Compound	System	Theory	Remark	Energy per atom relative to the bulk metal [eV]	Binding energy per atom against free atoms (positive if bound) [eV]
Ir_3 on Cl-terminated Si(100)-(2×1), one Cl per dimer atom	most stable structure found, including reactions with the surface	r2SCAN+rVV10	this method missed its lab check; may include a change of the surface itself; an atom lies within the surface; it reacts with the surface, and a lower structure may well be missing	1.15	6.42
a 4-atom Ir cluster on bare monoclinic HfO2(-111)	lowest form found, unreacted with the surface	PBEsol	the same calculation in r2SCAN+rVV10 missed its lab check	2.71	5.66
a 3-atom Ru cluster on bare TiN(111), ending in Ti	lowest form found, unreacted with the surface	PBEsol	the same calculation in r2SCAN+rVV10 missed its lab check; includes a change of the slab's own moment; the slab's magnetism may be an artefact	0.37	7.40
a 2-atom Mo cluster on α-cristobalite SiO2(101) with 2.4 OSiMe3 and 2.4 OH per nm²	lowest form found, unreacted with the surface	PBEsol	the same calculation in r2SCAN+rVV10 missed its lab check; may include a change of the surface itself; an atom lies within the surface; rests on an intact structure that is metastable against reacting with the surface	4.42	2.69
4-atom Ag cluster on a free-standing MoS₂ monolayer with 1/16 of the top-layer S atoms removed	minimum-energy configuration found, non-reacted with the surface	r2SCAN+rVV10	this method missed its lab check	0.99	2.18